DFT results

Q: What does LAK with a full core hole on r2SCAN geometries give for an O atom (neighbours Ga at 1.89 Å (which has 4 O), Ga at 1.94 Å (5 O), Zn at 1.99 Å (3 O), Zn at 2.18 Å (4 O); 2.5 Å from the defect) at an O vacancy (charge 0; the missing O was bonded to 1 Ga and 3 Zn; nearest metals Zn at 1.5 Å, Ga at 1.7 Å, Zn at 1.8 Å, Zn at 2.5 Å and Ga at 3.3 Å) in a-Ga-Zn-O (cation ratio Ga:Zn = 1:1) (convolved with a 1 eV broadening function, energies calibrated on the observed peak of ZnO) (remark: not checked against measurements; a learned potential made the glass)?
A: The O K-edge absorption cross section at the 1st of 3 peaks is 1.12 Mb, the σ_abs at O K-edge peak 2 of 3 is 0.86 Mb and the photoabsorption cross-section σ at the 3rd of 3 O K-edge peaks is 0.50 Mb.

Q: What does PBEsol on HSE06 geometries give for the Y_{Al}–Mg_{Al} complex in 2H-aluminum nitride (charge +1, spin 1, about C1 symmetry, nucleus: Al with 4 N at 1.86 to 1.94 Å, 4.69 Å from the atom with the most spin)?
A: The aluminum-27 nuclear quadrupole coupling eQV_zz/h is 7.27 MHz and the spin-up minus spin-down electron count in the atom's Voronoi cell is 0.004 electrons.